Simulation summary

With r2SCAN+rVV10, we obtain for rhombohedral MgAl2Se4(0001) covered by orthorhombic Ca2SnO4(010) an ideal work of separation (W_sep) of 0.34 J/m^2, a smallest cross-interface atomic separation of 3.13 Å and a potential step due to the interface dipole of -0.02 eV.
Calculations on cubic BP(110) covered by cubic RuSi(110) with r2SCAN+rVV10 yield an ideal work of separation (W_sep) of 2.53 J/m^2, a smallest cross-interface atomic separation of 1.99 Å and a potential step due to the interface dipole of 0.32 eV.
With r2SCAN+rVV10, we obtain for cubic YB6(110) covered by monoclinic Ni3Sn4(001) an ideal work of separation (W_sep) of 2.36 J/m^2, a smallest cross-interface atomic separation of 2.01 Å and a work function difference (film minus the substrate) of -1.10 eV.
Calculations on I4/mmm In(110) on F-43m BN(110) with r2SCAN+rVV10 (remark: this method failed a lab check: work of separation) yield an ideal work of separation (W_sep) of 0.40 J/m^2.
Calculations on tetragonal W5Si3(100) covered by cubic FeNi3(100) with r2SCAN+rVV10 yield an ideal work of separation (W_sep) of 3.68 J/m^2, a smallest cross-interface atomic separation of 2.39 Å and a work function difference (film minus the substrate) of 0.47 eV.
Calculations on tetragonal YB4(110) covered by cubic YPt3(100) with r2SCAN+rVV10 yield an ideal work of separation (W_sep) of 4.54 J/m^2, a smallest cross-interface atomic separation of 2.08 Å and a work function difference (film minus the substrate) of 2.39 eV.
With r2SCAN+rVV10, we obtain for tetragonal Nb3Si2(100) covered by tetragonal La2BiO2(103) an ideal work of separation (W_sep) of 1.93 J/m^2, a smallest cross-interface atomic separation of 1.93 Å and a work function difference (film minus the substrate) of 0.20 eV.
Calculations on I-42d AgInS2(101) on I-42d MgSiAs2(101), fit 2 with r2SCAN+rVV10 yield an ideal work of adhesion of 1.14 J/m^2, a min. cross-interface atomic distance of 2.11 Å and an interface dipole barrier of 1.09 eV.
Calculations on Pmn21 AgCu2PS4(010) on P-3m1 Mg3Nb6O11(10-10) with r2SCAN+rVV10 yield an ideal work of separation (W_sep) of 1.53 J/m^2, a smallest cross-interface atomic separation of 2.13 Å and a potential step due to the interface dipole of 1.18 eV.
Calculations on orthorhombic CaB2O4(101) covered by orthorhombic In4Te3(010) with r2SCAN+rVV10 yield an ideal work of separation (W_sep) of 0.43 J/m^2, a smallest cross-interface atomic separation of 2.40 Å and a potential step due to the interface dipole of 0.70 eV.
With r2SCAN+rVV10, we obtain for tetragonal Gd2BiO2(103) covered by hexagonal Mg(10-10) an ideal work of separation (W_sep) of 1.10 J/m^2, a smallest cross-interface atomic separation of 1.98 Å and a work function difference (film minus the substrate) of 0.13 eV.
With r2SCAN+rVV10, we obtain for cubic PbS(100) covered by tetragonal Ba2SnO4(001) an ideal work of separation (W_sep) of 0.88 J/m^2, a smallest cross-interface atomic separation of 2.69 Å and a potential step due to the interface dipole of -2.06 eV.
Calculations on trigonal CaMg2As2(10-11) covered by TiSi2(001) (Cmcm) with r2SCAN+rVV10 (remark: this method failed a lab check: work of separation) yield an ideal work of separation (W_sep) of 0.88 J/m^2.
Calculations on orthorhombic NiSi(111) covered by cubic ThGe(100) with r2SCAN+rVV10 yield an ideal work of separation (W_sep) of 2.76 J/m^2, a smallest cross-interface atomic separation of 2.32 Å and a work function difference (film minus the substrate) of -0.59 eV.
Calculations on orthorhombic Sb2Se3(100) covered by cubic TiNiSn(110) with r2SCAN+rVV10 yield an ideal work of separation (W_sep) of 1.74 J/m^2, a smallest cross-interface atomic separation of 2.29 Å and a potential step due to the interface dipole of -0.38 eV.
With r2SCAN+rVV10, we obtain for P63/mmc InSe(0001) on Pnma GdAlO3(110) an ideal work of separation (W_sep) of 0.34 J/m^2, a smallest cross-interface atomic separation of 3.04 Å and a potential step due to the interface dipole of -0.08 eV.